* In3MgBa2 (space group Fmmm): r2SCAN meta-GGA absorption of a small sphere in water (400 to 700 nm) 24 μm²/μm³, absorption of a small sphere in water (700 to 1350 nm) 6.8 μm²/μm³
* Bi3In5 (space group I4/mcm): r2SCAN+rVV10 absorption of a small sphere in water (400 to 700 nm) 6.8 μm²/μm³, absorption of a small sphere in water (700 to 1350 nm) 1.6 μm²/μm³
* SnYSi (space group Cmcm): r2SCAN meta-GGA absorption of a small sphere in water (400 to 700 nm) 16 μm²/μm³, absorption of a small sphere in water (700 to 1350 nm) 5.7 μm²/μm³
* NbTi2P (space group Pnma): r2SCAN meta-GGA absorption of a small sphere in water (400 to 700 nm) 12 μm²/μm³, absorption of a small sphere in water (700 to 1350 nm) 4.2 μm²/μm³
* CuNiMg2 (space group Fm-3m): r2SCAN meta-GGA absorption of a small sphere in water (400 to 700 nm) 17 μm²/μm³, absorption of a small sphere in water (700 to 1350 nm) 5.2 μm²/μm³
* Y4AlSn3 (space group Pmm2): r2SCAN meta-GGA absorption of a small sphere in water (400 to 700 nm) 14 μm²/μm³, absorption of a small sphere in water (700 to 1350 nm) 7.7 μm²/μm³
* Zr6MoRh (space group I4/mmm): r2SCAN meta-GGA absorption of a small sphere in water (400 to 700 nm) 12 μm²/μm³, absorption of a small sphere in water (700 to 1350 nm) 5.0 μm²/μm³
* Rh12La2Si7 (space group P-6): r2SCAN meta-GGA absorption of a small sphere in water (400 to 700 nm) 15 μm²/μm³, absorption of a small sphere in water (700 to 1350 nm) 4.1 μm²/μm³
* B2 CoFe (space group Pm-3m): r2SCAN meta-GGA absorption of a small sphere in water (400 to 700 nm) 13 μm²/μm³, absorption of a small sphere in water (700 to 1350 nm) 6.4 μm²/μm³
* Ir12VHf3 (space group P4/mmm): r2SCAN meta-GGA absorption of a small sphere in water (400 to 700 nm) 10 μm²/μm³, absorption of a small sphere in water (700 to 1350 nm) 4.0 μm²/μm³
* Cu2Li2KAs2 (space group R-3m): r2SCAN meta-GGA absorption of a small sphere in water (400 to 700 nm) 16 μm²/μm³, absorption of a small sphere in water (700 to 1350 nm) 16 μm²/μm³
* Tl2Li3 (space group R-3m): r2SCAN meta-GGA absorption of a small sphere in water (400 to 700 nm) 14 μm²/μm³, absorption of a small sphere in water (700 to 1350 nm) 5.6 μm²/μm³
* Ga2Pd4YCa (space group P-6m2): r2SCAN meta-GGA absorption of a small sphere in water (400 to 700 nm) 29 μm²/μm³, absorption of a small sphere in water (700 to 1350 nm) 5.4 μm²/μm³
* Ge2AsS2 (space group C2/m): r2SCAN+rVV10 absorption of a small sphere in water (400 to 700 nm) 7.3 μm²/μm³, absorption of a small sphere in water (700 to 1350 nm) 4.0 μm²/μm³
* AgPt3Sr2Sb4 (space group P-4m2): r2SCAN meta-GGA absorption of a small sphere in water (400 to 700 nm) 22 μm²/μm³, absorption of a small sphere in water (700 to 1350 nm) 7.0 μm²/μm³
* AlPtFe2 (space group F-43m): r2SCAN meta-GGA absorption of a small sphere in water (400 to 700 nm) 17 μm²/μm³, absorption of a small sphere in water (700 to 1350 nm) 6.0 μm²/μm³
* PdLaPO (space group P4/nmm): r2SCAN meta-GGA absorption of a small sphere in water (400 to 700 nm) 12 μm²/μm³, absorption of a small sphere in water (700 to 1350 nm) 17 μm²/μm³
* Bi2Pt3S2 (space group C2/m): r2SCAN meta-GGA absorption of a small sphere in water (400 to 700 nm) 16 μm²/μm³, absorption of a small sphere in water (700 to 1350 nm) 5.3 μm²/μm³
* Al2Pd3Eu (space group P6/mmm): r2SCAN meta-GGA absorption of a small sphere in water (400 to 700 nm) 28 μm²/μm³, absorption of a small sphere in water (700 to 1350 nm) 4.3 μm²/μm³
* Sc3Mg3In2 (space group Pm): r2SCAN meta-GGA absorption of a small sphere in water (400 to 700 nm) 18 μm²/μm³, absorption of a small sphere in water (700 to 1350 nm) 5.3 μm²/μm³
* Sn4PdSr (space group Cmcm): r2SCAN meta-GGA absorption of a small sphere in water (400 to 700 nm) 15 μm²/μm³, absorption of a small sphere in water (700 to 1350 nm) 3.5 μm²/μm³
* In2Zr4CP (space group P-3m1): r2SCAN meta-GGA absorption of a small sphere in water (400 to 700 nm) 15 μm²/μm³, absorption of a small sphere in water (700 to 1350 nm) 4.9 μm²/μm³
* Ir2TaHfCa (space group I-4m2): r2SCAN meta-GGA absorption of a small sphere in water (400 to 700 nm) 15 μm²/μm³, absorption of a small sphere in water (700 to 1350 nm) 7.7 μm²/μm³
* Ti4Cu3LaO12 (space group Im-3): r2SCAN+U absorption of a small sphere in water (400 to 700 nm) 2.5 μm²/μm³, absorption of a small sphere in water (700 to 1350 nm) 1.5 μm²/μm³
* ordered V2W0.5Mo0.5 (space group F-43m): r2SCAN meta-GGA absorption of a small sphere in water (400 to 700 nm) 9.1 μm²/μm³, absorption of a small sphere in water (700 to 1350 nm) 3.1 μm²/μm³
* PtLaBaTe3 (space group Cmcm): r2SCAN+rVV10 absorption of a small sphere in water (400 to 700 nm) 8.2 μm²/μm³, absorption of a small sphere in water (700 to 1350 nm) 7.1 μm²/μm³
* Al5Zn7 (space group C2/m): r2SCAN meta-GGA absorption of a small sphere in water (400 to 700 nm) 3.9 μm²/μm³, absorption of a small sphere in water (700 to 1350 nm) 1.1 μm²/μm³
* MgTi4InC2 (space group P-6m2): r2SCAN meta-GGA absorption of a small sphere in water (400 to 700 nm) 15 μm²/μm³, absorption of a small sphere in water (700 to 1350 nm) 6.7 μm²/μm³
* gamma-CuTi-type AgTi: r2SCAN meta-GGA absorption of a small sphere in water (400 to 700 nm) 15 μm²/μm³, absorption of a small sphere in water (700 to 1350 nm) 4.1 μm²/μm³
* Zn2Ca2Ge (space group C2/m): r2SCAN meta-GGA absorption of a small sphere in water (400 to 700 nm) 17 μm²/μm³, absorption of a small sphere in water (700 to 1350 nm) 7.0 μm²/μm³
* Sr3Ir4Sn4 (space group I-43m): r2SCAN meta-GGA absorption of a small sphere in water (400 to 700 nm) 15 μm²/μm³, absorption of a small sphere in water (700 to 1350 nm) 7.3 μm²/μm³
* RuZr2B6 (space group Pbam): r2SCAN meta-GGA absorption of a small sphere in water (400 to 700 nm) 13 μm²/μm³, absorption of a small sphere in water (700 to 1350 nm) 5.8 μm²/μm³